Compound	Symmetry	System	Method	Remark	Formation energy from the elements [eV/atom]
ScAgHfTe4	Imma	-	DFT (PBEsol)	-	-0.8
In3AlN3As	P3m1	-	rMS-RPBEl	doubtful: it includes the strain energy of another functional's geometry	0.0
Ag3Pd5	C2/m	C2/m site ordering, fraction of unlike pairs = 46%	hybrid DFT (HSE06)	doubtful: it includes the strain energy of another functional's geometry	-0.1
TiFePt2	I4/mmm	-	r2SCAN-L	-	-0.7
AgMnTe2	R3m	-	DFT (PBEsol)	not the ground state	0.0
In5PBi2Sb2	I-4m2	-	DFT (PBEsol)	-	0.0
Mn5Ga2Al	I4/mmm	-	DFT (PBEsol)	not the ground state	-0.1
ordered AlTa0.75Nb0.25O4	C2	-	DFT (PBEsol)	-	-3.0
Ga5Sb2AsSe3	Pmm2	-	PET-OMAD-S (machine-learned potential)	-	-0.3
NbWCo4	F-43m	-	DFT (r2SCAN)	-	0.0
CaBeSe2	I-42d	-	DFT (PBEsol)	-	-1.3
SmSnO	P4/nmm	-	MACE-MPA-0 (machine-learned potential)	-	-2.3
CsKNaP	P-3m1	-	DFT (PBEsol)	-	-0.3
ScInGaAlS6	R3	-	DFT (PBEsol)	-	-1.0
GeSi2C2Sn	I-4m2	-	PET-MAD-S 1.6 (machine-learned potential)	-	0.4
TiPtO4	Immm	-	DFT (PBEsol)	-	-1.8
La2Ni4AuSi3	P-4m2	-	DFT (r2SCAN)	-	-0.7
Ag3NbSe2Te2	Fmm2	-	optB88-vdW	doubtful: it includes the strain energy of another functional's geometry	-0.2
Ru4Ni5	I4/mmm	-	MS0	doubtful: it includes the strain energy of another functional's geometry	0.2
KHgF3	Pm-3m	-	LDA+SOC	doubtful: it includes the strain energy of another functional's geometry	-2.1
Ru2CoAl3	Cmmm	-	BEEF-vdW	doubtful: it includes the strain energy of another functional's geometry	-0.6
V4NbGa3	I4/mmm	-	DFT (PBEsol)	-	-0.1
LaPtGe2Si	I4mm	-	hybrid DFT (HSE06)	-	-0.9
TiSn2NbSe8	P3m1	-	rVV10	-	-0.6